Simulation summary

Formula, Space group, Theory, Result
CaH4C4O6, C2221, r2SCAN meta-GGA, percent a-axis strain at 1% volumetric strain 0.21; axial strain εb (%) at a volume strain of 1% 0.21; axial strain εc (%) at a volume strain of 1% 0.58
CaO3, Aea2, r2SCAN meta-GGA, percent a-axis strain at 1% volumetric strain 0.54; axial strain εb (%) at a volume strain of 1% 0.07; axial strain εc (%) at a volume strain of 1% 0.40
CaMo2O7, P21, r2SCAN meta-GGA, percent a-axis strain at 1% volumetric strain 0.24; axial strain εb (%) at a volume strain of 1% 0.43; axial strain εc (%) at a volume strain of 1% 0.38
CaIn2P2, P63/mmc, r2SCAN meta-GGA, percent a-axis strain at 1% volumetric strain 0.33; axial strain εc (%) at a volume strain of 1% 0.34
Ta5As4, I4/m, r2SCAN meta-GGA, percent a-axis strain at 1% volumetric strain 0.32; axial strain εc (%) at a volume strain of 1% 0.36
SrIrIn2, Cmcm, r2SCAN meta-GGA, percent a-axis strain at 1% volumetric strain 0.17; axial strain εb (%) at a volume strain of 1% 0.62; axial strain εc (%) at a volume strain of 1% 0.21
YPS4, I41/acd, r2SCAN meta-GGA, percent a-axis strain at 1% volumetric strain 0.39; axial strain εc (%) at a volume strain of 1% 0.23
TaO(PO4), P4/n, r2SCAN meta-GGA, percent a-axis strain at 1% volumetric strain 0.29; axial strain εc (%) at a volume strain of 1% 0.43
TbNiIn2, Cmcm, r2SCAN meta-GGA, percent a-axis strain at 1% volumetric strain 0.25; axial strain εb (%) at a volume strain of 1% 0.41; axial strain εc (%) at a volume strain of 1% 0.33
WMoO4, Cmmm, r²SCAN+U, percent a-axis strain at 1% volumetric strain 0.37; axial strain εb (%) at a volume strain of 1% 0.45; axial strain εc (%) at a volume strain of 1% 0.18
SrMgSi2, Pnma, r2SCAN meta-GGA, percent a-axis strain at 1% volumetric strain 0.33; axial strain εb (%) at a volume strain of 1% 0.34; axial strain εc (%) at a volume strain of 1% 0.33
omega-phase Ti, -, r2SCAN meta-GGA, percent a-axis strain at 1% volumetric strain 0.42; axial strain εc (%) at a volume strain of 1% 0.17
Ca2HfO4, Pbca, r2SCAN meta-GGA, percent a-axis strain at 1% volumetric strain 0.37; axial strain εb (%) at a volume strain of 1% 0.24; axial strain εc (%) at a volume strain of 1% 0.39
CaZn, Cmcm, r2SCAN meta-GGA, percent a-axis strain at 1% volumetric strain 0.49; axial strain εb (%) at a volume strain of 1% 0.32; axial strain εc (%) at a volume strain of 1% 0.20
PbZrO3, I4/mcm, r2SCAN meta-GGA, percent a-axis strain at 1% volumetric strain 0.39; axial strain εc (%) at a volume strain of 1% 0.23
YbFe4Al8, I4/mmm, r2SCAN meta-GGA, percent a-axis strain at 1% volumetric strain 0.34; axial strain εc (%) at a volume strain of 1% 0.33
BiSbTe3, P2/m, r²SCAN+rVV10, percent a-axis strain at 1% volumetric strain 0.17; axial strain εb (%) at a volume strain of 1% 0.17; axial strain εc (%) at a volume strain of 1% 0.63
Ba3Pt4Al4, Cmcm, r2SCAN meta-GGA, percent a-axis strain at 1% volumetric strain 0.27; axial strain εb (%) at a volume strain of 1% 0.32; axial strain εc (%) at a volume strain of 1% 0.40
AgBiSCl2, Cmcm, r2SCAN meta-GGA, percent a-axis strain at 1% volumetric strain 0.34; axial strain εb (%) at a volume strain of 1% 0.62; axial strain εc (%) at a volume strain of 1% 0.04
Zr3ZnN, Cmcm, r2SCAN meta-GGA, percent a-axis strain at 1% volumetric strain 0.28; axial strain εb (%) at a volume strain of 1% 0.40; axial strain εc (%) at a volume strain of 1% 0.32
AgScTe2, P-3m1, r²SCAN+rVV10, percent a-axis strain at 1% volumetric strain 0.33; axial strain εc (%) at a volume strain of 1% 0.34
BaY2S4, Pnma, r²SCAN+rVV10, percent a-axis strain at 1% volumetric strain 0.43; axial strain εb (%) at a volume strain of 1% 0.28; axial strain εc (%) at a volume strain of 1% 0.29
Sc5As4Te, Immm, r2SCAN meta-GGA, percent a-axis strain at 1% volumetric strain 0.32; axial strain εb (%) at a volume strain of 1% 0.34; axial strain εc (%) at a volume strain of 1% 0.33
MgSiAsP, I212121, r2SCAN meta-GGA, percent a-axis strain at 1% volumetric strain 0.25; axial strain εb (%) at a volume strain of 1% 0.25; axial strain εc (%) at a volume strain of 1% 0.50
SrZr4(AsO4)6, R-3, r2SCAN meta-GGA, percent a-axis strain at 1% volumetric strain 0.49; axial strain εc (%) at a volume strain of 1% 0.02
Nb3B2, P4/mbm, r2SCAN meta-GGA, percent a-axis strain at 1% volumetric strain 0.32; axial strain εc (%) at a volume strain of 1% 0.36
BaNi12B6, R-3m, r2SCAN meta-GGA, percent a-axis strain at 1% volumetric strain 0.33; axial strain εc (%) at a volume strain of 1% 0.35
hexagonal TaSi2, -, r2SCAN meta-GGA, percent a-axis strain at 1% volumetric strain 0.37; axial strain εc (%) at a volume strain of 1% 0.26
ZnAlPS, R3m, r2SCAN meta-GGA, percent a-axis strain at 1% volumetric strain 0.34; axial strain εc (%) at a volume strain of 1% 0.32
TiNiSi-type LaPtSn, Pnma, r2SCAN meta-GGA, percent a-axis strain at 1% volumetric strain 0.45; axial strain εb (%) at a volume strain of 1% 0.32; axial strain εc (%) at a volume strain of 1% 0.24
Lu4Hf3O12, P-1, r2SCAN meta-GGA, percent a-axis strain at 1% volumetric strain 0.26; axial strain εb (%) at a volume strain of 1% 0.27; axial strain εc (%) at a volume strain of 1% 0.47
Tb5NiPb3, P63/mcm, r2SCAN meta-GGA, percent a-axis strain at 1% volumetric strain 0.24; axial strain εc (%) at a volume strain of 1% 0.51